Calculated properties

amorphous SiO2 surface with an OH density of 4.1 nm⁻², reaction O-H* + Ru(EtCp)2 → O-Ru(EtCp)* + EtCpH (Ru(EtCp)2 = bis(ethylcyclopentadienyl)ruthenium) at a full inhibitor layer of trimethoxy(phenyl)silane (bound by SiPh(OMe)3 + H* → SiC8H11O2* + CH4O; 2.1 per nm²), less one molecule per cell,, 1.45 nm² cell, gas at 10 Pa by transition-state theory on optB88-vdW//r²SCAN+rVV10 (remark: not checked against measurements; one patch of a glass that a learned potential made; the reference layer relaxed to a lower form; the slab has a lower form; with estimated vibrations) => log10(k_des/s⁻¹) of the gaseous product at 250 °C 0.7
amorphous HfO2 surface with an OH density of 6.7 nm⁻², tetrakis(dimethylamido)hafnium adsorbed on a full inhibitor layer of 1-octanethiol (bound by OctSH + OH* → C8H17S* + H2O; 4.2 per nm²), 1.19 nm² cell, gas at 10 Pa by transition-state theory on HSE06-D3(BJ)//r²SCAN+rVV10 (remark: not checked against measurements; one patch of a glass that a learned potential made; with estimated vibrations) => log10 θeq of the intact molecule at 250 °C, neglecting reactions -9.9
bare Ru(0001), reaction Ru(acac)2(CO)2 → Ru(acac)(CO)2* + acac* (Ru(acac)2(CO)2 = bis(acetylacetonato)dicarbonylruthenium) at a full inhibitor layer of acetic acid (bound by AcOH → C2H3O2* + ½ H2; 7.6 per nm²), less one molecule per cell,, 1.57 nm² cell, gas at 10 Pa by transition-state theory on optB88-vdW//r²SCAN+rVV10 (remark: not checked against measurements; a surface atom is drawn up, over an unknown barrier; from a constrained structure, not a true saddle; its electronic state is in doubt; the final products' energy is unknown; with estimated vibrations) => log10 of the net turnover frequency in s⁻¹ at 150 °C, neglecting competing reactions -56.0, log10 of the net turnover frequency in s⁻¹ at 250 °C, neglecting competing reactions -46.0, log10 of the net turnover frequency in s⁻¹ at 350 °C, neglecting competing reactions -39.1
TiN (100), bare, reaction GaCl3 → GaCl2* + Cl* at a full inhibitor layer of butanethiol (bound by BuSH → C4H9S* + ½ H2; 5.6 per nm²), less one molecule per cell,, 1.78 nm² cell, gas at 10 Pa by transition-state theory on rev-vdW-DF2//r²SCAN+rVV10 (remark: not checked against measurements; from a constrained structure, not a true saddle; other bonds change too; the reference layer relaxed to a lower form; the top may be a constrained point on the way into the layer; with estimated vibrations) => log10 of the net turnover frequency in s⁻¹ at 150 °C, neglecting competing reactions -3.6, log10 of the net turnover frequency in s⁻¹ at 250 °C, neglecting competing reactions -3.0, log10 of the net turnover frequency in s⁻¹ at 350 °C, neglecting competing reactions -2.6
bare W(110), reaction HfCp(NMe2)3 → Hf(C5H5)(NMe2)2* + NMe2* (HfCp(NMe2)3 = (cyclopentadienyl)tris(dimethylamido)hafnium) at a full inhibitor layer of butyltrihydroxysilane (bound by Si(nBu)(OH)3 → SiC4H11O3* + ½ H2; 5.4 per nm²), less one molecule per cell,, 1.48 nm² cell, gas at 10 Pa by transition-state theory on r²SCAN+rVV10 (remark: not checked against measurements; from a constrained structure, not a true saddle; the reference layer relaxed to a lower form; with estimated vibrations) => log10 of the forward prefactor in s⁻¹ at 250 °C, with the adsorbed state as the initial state 8.2, decadic logarithm of the rate coefficient in s⁻¹ for reaction out of the adsorbed state at 250 °C -74.1
clean Cu(111) surface, reaction Ru(tmm)(CO)3 → Ru(tmm)(CO)2* + CO* (Ru(tmm)(CO)3 = tricarbonyl(trimethylenemethane)ruthenium) at a full inhibitor layer of 1-octanethiol (bound by OctSH → C8H17S* + ½ H2; 6.1 per nm²), 1.48 nm² cell, gas at 10 Pa by transition-state theory on optB88-vdW//r²SCAN+rVV10 (remark: not checked against measurements; a surface atom is drawn up, over an unknown barrier; an inhibitor lifts off the surface, over an unknown barrier; from a constrained structure, not a true saddle; includes a rearrangement of the surface; the final products' energy is unknown; the inhibitors move aside, over an unknown barrier; with estimated vibrations) => log10 of the net turnover frequency in s⁻¹ at 150 °C, neglecting competing reactions -54.9, log10 of the net turnover frequency in s⁻¹ at 250 °C, neglecting competing reactions -44.6, log10 of the net turnover frequency in s⁻¹ at 350 °C, neglecting competing reactions -37.6